Calculated properties

Crystal & Symmetry & Case & Functional & Remark & Result \\
\hline
La5P4Sb & C2/m & - & MS-PBEl & - & mean density of states in a window of roughly ±0.4 eV centred on EF 0.141 states/eV per atom \\
ordered Hf₀.₂₅Zr₀.₇₅P & Pm3̄m, no. 221 & neutral C interstitial, 32-atom cell & TASK & - & mean density of states in a window of roughly ±0.4 eV centred on EF 0.384 states/eV per atom \\
Zr₂Ti₅N₇ & I4/mmm, no. 139 & W substituting for Ti (site 3 of 3), 20% W & DFT-r2SCAN & - & mean density of states in a window of roughly ±0.4 eV centred on EF 0.445 states/eV per atom \\
Sc6AsP2Sb3 & C2/m & neutral Sb-on-P antisite, 36-atom cell & r2SCAN+D3(BJ) & - & mean density of states in a window of roughly ±0.4 eV centred on EF 0.189 states/eV per atom \\
ordered Sn₀.₅Ge₀.₂₅Si₀.₂₅ & P6₃mc, no. 186 & In substituting for Sn (next to 1 Ge and 3 Sn), 1 in 16 & v2-sregTM & doubtful & mean density of states in a window of roughly ±0.4 eV centred on EF 0.193 states/eV per atom \\
C14 Laves phase ScTc₂ & P6₃/mmc, no. 194 & Mg substituting for Sc, 1 in 12 & SCAN+rVV10 & - & mean density of states in a window of roughly ±0.4 eV centred on EF 0.790 states/eV per atom \\
U4Re7Si6 & Im-3m & neutral Si interstitial, 34-atom cell & DFT-r2SCAN & - & mean density of states in a window of roughly ±0.4 eV centred on EF 0.812 states/eV per atom \\
Cu2HgGeSe2Te2 & C2 & In substituting for Hg, 1 in 4 & vdW-DF3-opt2 & - & mean density of states in a window of roughly ±0.4 eV centred on EF 0.194 states/eV per atom \\
Li₈IrO₆ & R3̄, no. 148 & P substituting for O, 16.7% P & DFT-PBEsol & - & mean density of states in a window of roughly ±0.4 eV centred on EF 0.255 states/eV per atom; spin polarisation of the electronic states near the Fermi level -3.09 %; net spin magnetization integrated over the cell 1.585 μ_B; highest spin magnetic moment among all atomic sites 0.416 μ_B \\
CaMgY2 & P4mm & neutral Y vacancy (next to 4 Mg and 8 Y), 32-atom cell & DFT-HSE06 & - & mean density of states in a window of roughly ±0.4 eV centred on EF 1.085 states/eV per atom \\
Au8Ag3Ga2 & Cmmm & neutral Au interstitial, 26-atom cell & r2SCAN+SOC & - & mean density of states in a window of roughly ±0.4 eV centred on EF 0.295 states/eV per atom \\
Ni₁₀Ag₂ZnSb₃ & Pmm2, no. 25 & far pair & BEEF-vdW & - & mean density of states in a window of roughly ±0.4 eV centred on EF 0.721 states/eV per atom \\
Pd₂Al & Pnma, no. 62 & Ga substituting for Pd (site 2 of 2), 1 in 16 & r2SCAN-L & - & mean density of states in a window of roughly ±0.4 eV centred on EF 0.281 states/eV per atom \\
Sc₂Ni₂Pd₂ZnCd & P4̄m2, no. 115 & - & SG4 & - & mean density of states in a window of roughly ±0.4 eV centred on EF 0.626 states/eV per atom \\
anti-CdI2-type Ti2O & P-3m1 & - & AM05 & - & mean density of states in a window of roughly ±0.4 eV centred on EF 0.414 states/eV per atom \\
MgScPd₄Ga₂ & R3̄m, no. 166 & neutral Sc-on-Pd antisite (next to 4 Ga, 3 Mg and 1 Sc), 32-atom cell & r2SCAN-L & - & mean density of states in a window of roughly ±0.4 eV centred on EF 0.486 states/eV per atom \\
YNb₂Ru₃ & P4/mmm, no. 123 & - & DFT-r2SCAN & - & mean density of states in a window of roughly ±0.4 eV centred on EF 0.746 states/eV per atom \\
Mo2Sb3 & C2/m & - & DFT-r2SCAN & - & mean density of states in a window of roughly ±0.4 eV centred on EF 0.454 states/eV per atom \\
Fe₂Ir₉Ni & P4/mmm, no. 123 & neutral Ni-on-Fe antisite, 48-atom cell & r2SCAN+rVV10 & - & mean density of states in a window of roughly ±0.4 eV centred on EF 1.028 states/eV per atom; spin polarisation of the electronic states near the Fermi level 8.62 %; net spin magnetization integrated over the cell 33.95 μ_B; highest spin magnetic moment among all atomic sites 3.179 μ_B \\
MgY2CoC & P4/mmm & - & DFT-PBEsol & - & mean density of states in a window of roughly ±0.4 eV centred on EF 0.605 states/eV per atom; polycrystalline shear modulus in the Voigt-Reuss-Hill approximation 54.88 GPa; Young's modulus (Voigt–Reuss–Hill average) 138.6 GPa; elastic stiffness constant C11 191.7 GPa; elastic stiffness constant C12 20.56 GPa; elastic stiffness constant C13 47.81 GPa \\
ordered W₀.₂Mo₀.₈Ge₂ & Fmmm, no. 69 & Bi substituting for Ge (next to 5 Ge, 2 Mo and 3 W), 1 in 30 & rev-vdW-DF2 & - & mean density of states in a window of roughly ±0.4 eV centred on EF 0.268 states/eV per atom \\
YPt2Al3 & P6/mmm & Ni substituting for Al, 1 in 18 & r2SCAN+SOC & - & mean density of states in a window of roughly ±0.4 eV centred on EF 0.402 states/eV per atom \\
Ca₃Cu₈Ga₃ & P1̄, no. 2 & - & rMS-RPBEl & - & mean density of states in a window of roughly ±0.4 eV centred on EF 0.408 states/eV per atom \\
Zr₄Ni₇Ge₆ & Im3̄m, no. 229 & Ga substituting for Ge, 1 in 12 & DFT-PBEsol & - & mean density of states in a window of roughly ±0.4 eV centred on EF 0.764 states/eV per atom \\